Simulation summary

NbCuZn (space group P-6m2); DFT-PBEsol; volume: 14.1 Å³ per atom
NiCu₃Ag₂ (space group P-3m1); DFT (LDA); volume: 12.7 Å³ per atom
Y₄Sn₂N (space group I4/mmm); optB86b-vdW; volume: 24.7 Å³ per atom
CuZn₃Te₄ (space group P-43m), +1% equibiaxial strain in (110); hybrid DFT (HSE06); volume: 28.2 Å³ per atom
Ba₄ZnCd (space group Cmmm); r2SCAN+SOC; volume: 45.7 Å³ per atom
LaRhCo₂ (space group R-3m); SevenNet-0 (machine-learned potential); volume: 18.3 Å³ per atom
NaLiSeO₄ (space group I-4); MACE-MPA-0 (machine-learned potential); volume: 15.5 Å³ per atom
Ba₂Sr₂Ti₂Te₇Se (space group P1); DFT (r2SCAN); volume: 36.7 Å³ per atom